- reaction Rh(hfac)(CO)2(g) + 2 HCOOH(g) → Rh(s) + CF3CHO(g) + 7 CO(g) + 1/2 H2(g) + 3 HF(g), hfac: hexafluoroacetylacetonate: CCSD(T) with measured sublimation enthalpies ΔH_rxn(298 K) 2.50 eV
- reaction Cu(P(CH3)3)Cp(g) + 1/2 CH3CH2OH(g) → Cu(s) + CpH(g) + P(CH3)3(g) + 1/2 CH3CHO(g): ωB97M(2) with measured sublimation enthalpies (remark: the same calculation in ωB97M-V missed its lab check) ΔH_rxn(298 K) 0.66 eV
- the reaction Ni(Me-amd)2(g) + 2 N2H4(g) → Ni(s) + 8 HCN(g) + 9 H2(g), Me-amd: N,N'-dimethylacetamidinate: CCSD(T) with measured sublimation enthalpies ΔH_rxn(298 K) 7.63 eV